DFT results

According to DFT-PBEsol, the (110) surface plane of MgZnO2 [P4/mmm, No. 123] (10.6 Å film) has a ⟨dNN⟩ of 2.111 angstrom, a slab thickness between the outermost nuclei of 8.607 angstrom and a minimum distance between any two atoms of 2.094 angstrom. At the DFT-PBEsol level, the (11-20) surface plane of Si2CGe [R3m, No. 160] (8.4 Å film) shows a ⟨dNN⟩ of 2.018 angstrom, a slab thickness between the outermost nuclei of 8.270 angstrom and a minimum distance between any two atoms of 1.831 angstrom. According to DFT-PBE, the (11-20) surface plane of lanthanum lutetium oxide [P3m1, No. 156] (5.6 Å film) has a ⟨dNN⟩ of 2.146 angstrom, a slab thickness between the outermost nuclei of 4.379 angstrom and a minimum distance between any two atoms of 1.995 angstrom. According to DFT-PBE, the (110) surface plane of TiPtSi [F-43m, No. 216] (8.3 Å film) has a ⟨dNN⟩ of 2.482 angstrom, a slab thickness between the outermost nuclei of 6.298 angstrom and a minimum distance between any two atoms of 2.422 angstrom. According to DFT-PBE, a (100) thin film of nickel diantimonide (about 10 Å thick, with P for the outermost Sb) has a ⟨dNN⟩ of 2.390 angstrom, a vertical height h between the lowest and highest atoms of 9.028 angstrom and a distance from a substituted site to the nearest host atom in the film of 2.125 angstrom. At the DFT-PBEsol level, the (11-20) surface plane of γ-molybdenum monocarbide (8.7 Å film) shows a ⟨dNN⟩ of 2.113 angstrom, a slab thickness between the outermost nuclei of 7.047 angstrom and a minimum distance between any two atoms of 2.019 angstrom. At the DFT-PBEsol level, the (110) surface plane of tantalum arsenide [I4_1md, No. 109] (3.6 Å film) shows a ⟨dNN⟩ of 2.545 angstrom, a slab thickness between the outermost nuclei of 3.034 angstrom and a minimum distance between any two atoms of 2.534 angstrom. At the PBE+D3(BJ) level, a sheet of TiSnSe4 [P2/m] (2 layers) shows a ⟨dNN⟩ of 2.592 angstrom, a vertical height h between the lowest and highest atoms of 9.191 angstrom and an average layer spacing d_avg of 6.005 angstrom. According to PBE+D3(BJ), an isolated sheet of Sn4S5Se3 [Pm, No. 6] (1 layer) has a ⟨dNN⟩ of 2.614 angstrom, a vertical height h between the lowest and highest atoms of 3.315 angstrom, an a-axis lattice constant of 3.728 angstrom and a unit-cell edge length b of 12.85 angstrom. At the DFT-PBEsol level, the (100) surface plane of PbSn4Se5 [I4/mmm, No. 139] (8.5 Å film) shows a ⟨dNN⟩ of 2.788 angstrom, a slab thickness between the outermost nuclei of 6.478 angstrom and a minimum distance between any two atoms of 2.773 angstrom. At the DFT-PBEsol level, the (110) surface plane of zinc-blende cadmium selenide (10.7 Å film) shows a ⟨dNN⟩ of 2.592 angstrom, a slab thickness between the outermost nuclei of 8.966 angstrom and a minimum distance between any two atoms of 2.567 angstrom. At the DFT-PBE level, the (10-10) surface of LiPt2Sn [P63/mmc] (3.9 Å film) shows a ⟨dNN⟩ of 2.598 angstrom, a slab thickness between the outermost nuclei of 2.499 angstrom and a minimum distance between any two atoms of 2.542 angstrom. According to PBE+D3(BJ), an isolated sheet of CuSnO2 [P4mm, No. 99] (3 layers) has a ⟨dNN⟩ of 2.025 angstrom, a vertical height h between the lowest and highest atoms of 10.20 angstrom and an average layer spacing d_avg of 4.326 angstrom. According to DFT-PBEsol, the (110) surface plane of B11 TiAg [P4/nmm, No. 129] (8.1 Å film) has a ⟨dNN⟩ of 2.769 angstrom, a slab thickness between the outermost nuclei of 6.075 angstrom and a minimum distance between any two atoms of 2.713 angstrom. According to DFT-PBE, the (010) surface plane of Sr4In2PN [Amm2, No. 38] (9.8 Å film) has a ⟨dNN⟩ of 2.762 angstrom, a slab thickness between the outermost nuclei of 8.754 angstrom and a minimum distance between any two atoms of 2.358 angstrom. According to DFT-PBEsol, the (001) surface plane of GeSiO4 [P2_1, No. 4] (14.0 Å film) has a ⟨dNN⟩ of 1.660 angstrom, a slab thickness between the outermost nuclei of 13.61 angstrom and a minimum distance between any two atoms of 1.630 angstrom. According to DFT-PBE, the (001) surface plane of Mg3Ru2 [P4_132, No. 213] (7.0 Å film) has a ⟨dNN⟩ of 2.626 angstrom, a slab thickness between the outermost nuclei of 6.497 angstrom and a minimum distance between any two atoms of 2.412 angstrom. At the DFT-PBE level, the (001) surface plane of bcc indium (5.7 Å film) shows a ⟨dNN⟩ of 3.271 angstrom, a slab thickness between the outermost nuclei of 3.740 angstrom and a minimum distance between any two atoms of 3.271 angstrom. According to DFT-PBEsol, the (001) surface plane of clinopyroxene magnesium metagermanate (10.2 Å film) has a ⟨dNN⟩ of 1.807 angstrom and a slab thickness between the outermost nuclei of 9.071 angstrom. According to DFT-PBE, the (11-20) surface plane of HgCd [R-3m, No. 166] (10.6 Å film) has a ⟨dNN⟩ of 3.040 angstrom, a slab thickness between the outermost nuclei of 9.382 angstrom and a minimum distance between any two atoms of 3.004 angstrom. According to DFT-PBE, the (11-20) surface plane of aluminum monoxycarbide [P-6m2, No. 187] (8.7 Å film) has a ⟨dNN⟩ of 1.945 angstrom, a slab thickness between the outermost nuclei of 7.191 angstrom and a minimum distance between any two atoms of 1.896 angstrom. At the DFT-PBE level, the (100) surface plane of Y2BiO2 [I4/mmm, No. 139] (3.9 Å film) shows a ⟨dNN⟩ of 2.371 angstrom, a slab thickness between the outermost nuclei of 3.406 angstrom and a minimum distance between any two atoms of 2.131 angstrom. At the DFT-PBEsol level, the (010) surface plane of GeSi4C [Imm2, No. 44] (7.3 Å film) shows a ⟨dNN⟩ of 2.142 angstrom, a slab thickness between the outermost nuclei of 6.300 angstrom and a minimum distance between any two atoms of 1.916 angstrom. According to DFT-r2SCAN, the (010) surface plane of HfTi3N2 [Amm2, No. 38] (3.5 Å film) has a ⟨dNN⟩ of 2.053 angstrom, a slab thickness between the outermost nuclei of 2.583 angstrom and a minimum distance between any two atoms of 2.013 angstrom. At the DFT-PBEsol level, the (0001) surface plane of Mg3Au [P6_3/mmc, No. 194] (8.5 Å film) shows a ⟨dNN⟩ of 2.745 angstrom, a slab thickness between the outermost nuclei of 6.892 angstrom and a minimum distance between any two atoms of 2.686 angstrom. At the PBE+D3(BJ) level, a sheet of AgSbBr4 [P2/m] (3 layers) shows a ⟨dNN⟩ of 2.814 angstrom, a vertical height h between the lowest and highest atoms of 16.01 angstrom and an average layer spacing d_avg of 6.259 angstrom. According to DFT-PBE, the (010) surface plane of Cs6InAs3 [P2_1/m, No. 11] (6.5 Å film) has a ⟨dNN⟩ of 3.140 angstrom, a slab thickness between the outermost nuclei of 4.826 angstrom and a minimum distance between any two atoms of 2.602 angstrom. According to DFT-PBEsol, the (110) surface plane of niobium diarsenide [I4/mmm, No. 139] (7.2 Å film) has a ⟨dNN⟩ of 2.651 angstrom, a slab thickness between the outermost nuclei of 5.048 angstrom and a minimum distance between any two atoms of 2.591 angstrom. At the PBE+D3(BJ) level, an isolated sheet of CaCdBr4 [C2/m, No. 12] (1 layer) shows a ⟨dNN⟩ of 2.825 angstrom, a vertical height h between the lowest and highest atoms of 3.233 angstrom, an a-axis lattice constant of 4.097 angstrom and a unit-cell edge length b of 7.060 angstrom. According to DFT-PBEsol, the (10-10) surface plane of NiAs-type IrSn (10.4 Å film) has a ⟨dNN⟩ of 2.642 angstrom, a slab thickness between the outermost nuclei of 8.576 angstrom and a minimum distance between any two atoms of 2.609 angstrom. At the PBE+D3(BJ) level, an isolated sheet of arsenic triselenide [C2/m, No. 12] (2 layers) shows a ⟨dNN⟩ of 2.531 angstrom, a vertical height h between the lowest and highest atoms of 12.43 angstrom and an average layer spacing d_avg of 6.618 angstrom. At the DFT-PBEsol level, the (101) surface plane of lithium magnesium nitride [P4_2/mmc, No. 131] (5.8 Å film) shows a ⟨dNN⟩ of 2.083 angstrom, a slab thickness between the outermost nuclei of 4.346 angstrom and a minimum distance between any two atoms of 2.045 angstrom.